DFT results

compound, symmetry, case, method, remark, result
TiNb2Cu intermetallic, "P4mm, no. 99", "(110) face, film 9.2 angstroms in thickness", DFT-HSE06, doubtful: it includes the strain energy of another functional's geometry, surface energy 2.13 J/m2
Sr2PtZn intermetallic, "P21/m, no. 11", "(100) face, film 11.5 angstroms in thickness", HSE12, doubtful: it includes the strain energy of another functional's geometry, surface energy 0.49 J/m2
magnesium aluminum selenide (MgAl2Se4), "P-42m, no. 111", "neutral antisite aluminum on the magnesium sublattice, 28-atom supercell, elemental reference states", DFT-r2SCAN, -, formation energy 2.73 eV
α-NaS2Sb, -, "(001) face, film 5.7 angstroms in thickness", DFT-HSE06, -, mean distance to the nearest neighbour 2.511 Å; distance between the film's outermost nuclei 3.119 Å; shortest distance between two atoms 2.350 Å
nickel gallium silicide (Ni2GaSi), "P4/mmm, no. 123", "(110) face, film 7.9 angstroms in thickness", WC, -, density of states within about 0.2 eV of the Fermi level 0.507 states/eV per atom
MnSn4 intermetallic, "Fmmm, no. 69", "neutral oxygen interstitial, supercell of 30 atoms, under manganese-rich conditions", DFT-PBEsol, doubtful: a reported test of magnetic order or of stability may not show what is said of it, formation energy -0.82 eV
S2SnTe2Zr, -, 2D sheet, DFT-HSE06, doubtful, work function 5.67 eV
Mn3Co4Ni5 intermetallic, "Amm2, no. 38", "neutral antisite manganese on the cobalt sublattice (next to 2 Co, 4 Mn and 6 Ni), 24-atom supercell, elemental reference states", PET-OMat-S (machine-learned potential), -, formation energy 0.19 eV
copper iron antimonide (CuFeSb), "R3m, no. 160", "(11-20) face, film 6.1 angstroms in thickness", DFT-r2SCAN, "doubtful: the cells may differ in a second way, such as a distortion that only some of them made, so their differences needn't come from the stated change", density of states within about 0.2 eV of the Fermi level 0.311 states/eV per atom; spin polarisation near the Fermi level -22.09 %; largest spin moment on one atom 2.852 μB
Ag2CdGeS4, "Pna21, no. 33", "gold incorporated on the cadmium sublattice, 1/4 substitution", SOGGA, doubtful: it includes the strain energy of another functional's geometry, substitution energy 1.76 eV
Ba3Al4 intermetallic, "Immm, no. 71", "(010) face, film 12.7 angstroms in thickness", DFT-PBEsol, -, density of states within about 0.2 eV of the Fermi level 0.862 states/eV per atom
Au2Al intermetallic, -, "(001)-cut slab, thickness of about 11 Å, with substitution of the outermost Au by Zn", DFT-HSE06, -, density of states within about 0.2 eV of the Fermi level 0.319 states/eV per atom